hexagonal P3SmZn3 (P6_3/mmc) by DFT (r2SCAN) => Sm 5d electron count per atom (filled states) 2.1, Zn 3d electron count per atom (filled states) 10, normalized first moment of the occupied Zn 3d projected density of states about the VBM -7.48 eV, P 3p electron count per atom (filled states) 4.5, normalized first moment of the occupied P 3p projected density of states about the VBM -3.10 eV
La6Ni3Cu (P21/m) by DFT (r2SCAN) => La 5d electron count per atom (filled states) 2.3, DOS-weighted average of E − EF over occupied La 5d states -1.56 eV, La 4f electron count per atom (filled states) 0.2, DOS-weighted average of E − EF over occupied La 4f states -1.49 eV, Ni 3d electron count per atom (filled states) 8.8, DOS-weighted average of E − EF over occupied Ni 3d states -2.12 eV
hexagonal C2SSbSc4 (P-6m2) by DFT (r2SCAN) => Fermi-level density of states 0.16 per eV per atom
trigonal Rh3Sc2Sn (P-3m1) by DFT (r2SCAN) => reflectance dip wavelength 460 nm, dip reflectance 34 %
SrLaMg4 (F-43m) by DFT (r2SCAN) => bulk modulus K 32 GPa
rhombohedral Ag2Cl6KSc (R3) by r²SCAN+rVV10 => energy separation between the two highest valence bands 0.00 eV
tetragonal Cu4P2SbSr (P4/mmm) by DFT (r2SCAN) => formation energy per atom -0.39 eV per atom
orthorhombic C7H6BrNO (P2_12_12_1) by r²SCAN+rVV10 => average volume per atom 10.6 Å³/atom